Calculated properties

B2GP-PLYP-D3(BJ)//ωB97X-D3(BJ) run on gas-phase DEA channel yielding ScCl₂⁻ and the 2-propyl radical from Sc(iPr)Cl₂ (remark: not checked against measurements) finished: E_th (thermochemical, 0 K) = 1.21 eV
B2GP-PLYP-D3(BJ)//ωB97X-D3(BJ) run on gas-phase ion-pair formation e⁻ + GeH2(NMe2) → GeH2⁻ + NMe2⁺ (rearranged) + e⁻ (remark: not checked against measurements) finished: E_th (thermochemical, 0 K) = 6.89 eV
PBE0-D3(BJ)//ωB97X-D3(BJ) run on gas-phase dissociative electron attachment e⁻ + BMe2(NiPr2) → BMe2 + NiPr2⁻ (remark: not checked against measurements) finished: E_th (thermochemical, 0 K) = 4.27 eV
B2GP-PLYP-D3(BJ)//ωB97X-D3(BJ) run on gas-phase ion-pair formation e⁻ + SiF3(iPr-amd) → SiF2(iPr-amd)⁺ + F⁻ + e⁻, iPr-amd: N,N'-diisopropylacetamidinato (remark: not checked against measurements) finished: E_th (thermochemical, 0 K) = 8.01 eV
B2GP-PLYP-D3(BJ)//ωB97X-D3(BJ) run on gas-phase dissociative electron attachment e⁻ + Cr(CO)5(SMe2) → Cr(CO)5⁻ + Me2S (remark: not checked against measurements; spin-contaminated) finished: E_th (thermochemical, 0 K) = -0.03 eV
PBE0-D3(BJ)//ωB97X-D3(BJ) run on gas-phase dissociative ionization e⁻ + Pd(MeCp)(allyl) → Pd(allyl) + MeCp⁺ + 2 e⁻ (remark: not checked against measurements; a ground state's spin is unsure) finished: E_th (thermochemical, 0 K) = 10.94 eV
r2SCAN-D4//ωB97X-D3(BJ) run on dissociative ionization of gaseous Co(CF₃)(CO)₃ to Co(CF₃)(CO)₂⁺ + CO + 2e⁻ by electron impact (remark: not checked against measurements; a ground state's spin is unsure) finished: E_th (thermochemical, 0 K) = 9.65 eV
ωB97M-V//ωB97X-D3(BJ) run on the gas-phase dissociative ionization e⁻ + P(NEtMe)2(OH) → P(NEtMe)2 + OH⁺ + 2 e⁻ (remark: not checked against measurements) finished: E_th (thermochemical, 0 K) = 17.16 eV
PBE0-D3(BJ)//ωB97X-D3(BJ) run on gas-phase dissociative ionization e⁻ + Ti(SiMe3)(OMe)3 → Ti(OMe)3⁺ + SiMe3 + 2 e⁻ (remark: not checked against measurements) finished: E_th (thermochemical, 0 K) = 8.58 eV
CCSD(T)//ωB97X-D3(BJ) run on gas-phase ion-pair formation e⁻ + LaCl2(OtBu) → LaCl2⁺ + OtBu⁻ + e⁻ (remark: not checked against measurements) finished: E_th (thermochemical, 0 K) = 9.28 eV
CCSD(T)//ωB97X-D3(BJ) run on gas-phase dissociative electron attachment e⁻ + TaCl3(NMe2) → TaCl3⁻ + NMe2 (remark: not checked against measurements; a ground state's spin is unsure) finished: E_th (thermochemical, 0 K) = 2.52 eV
B2GP-PLYP-D3(BJ)//ωB97X-D3(BJ) run on reaction VCl₃(NiPr₂)(g) + e⁻ → VCl₂(NiPr₂)⁻(g) + Cl(g) (remark: not checked against measurements; spin-contaminated) finished: E_th (thermochemical, 0 K) = 1.09 eV
CCSD(T)//ωB97X-D3(BJ) run on gas-phase ion-pair formation e⁻ + SeH(NHtBu) → Se(NHtBu)⁺ + H⁻ + e⁻ (remark: not checked against measurements) finished: E_th (thermochemical, 0 K) = 9.68 eV
ωB97M-V//ωB97X-D3(BJ) run on gas-phase dipolar dissociation e⁻ + Nb(tBu)Cl₄ → NbCl₄⁻ + tBu⁺ + e⁻ (remark: not checked against measurements) finished: E_th (thermochemical, 0 K) = 5.04 eV
B2GP-PLYP-D3(BJ)//ωB97X-D3(BJ) run on gas-phase dissociative ionization e⁻ + Mo(acac)3 → Mo(acac)2⁺ + acac + 2 e⁻, acac: acetylacetonato (remark: not checked against measurements) finished: E_th (thermochemical, 0 K) = 10.12 eV
PBE0-D3(BJ)//ωB97X-D3(BJ) run on gas-phase ion-pair formation e⁻ + Mg(OH)(acac) → Mg(OH)⁺ + acac⁻ + e⁻, acac: acetylacetonato (remark: not checked against measurements) finished: E_th (thermochemical, 0 K) = 9.86 eV